{"formula": "[CrCl₃(OH)(H₂O)₂]⁻ in aqueous solution", "case": "S = 3/2 state in an octahedral environment", "xc": "B3LYP-D4/C-PCM with no outer waters", "shortest bond distance d(Cr–Cl) [Å]": 2.338, "longest Cr–Cl bond length [Å]": 2.391, "chromium–hydroxide bond length [Å]": 1.890, "r_min(Cr–O_water) [Å]": 2.108, "max. chromium–water bond length r(Cr–Ow) [Å]": 2.141}